Within DFT-PBE, GdCrBeB6 (Imm2, #44) is found to have a crystal density of 5.83 g/cm^3, an E_compound − E_competing phases of 71 meV per atom, a cohesive energy per atom of 5.85 eV per atom and an electronic density of states at the Fermi level N(EF) of 0.31 per eV per atom.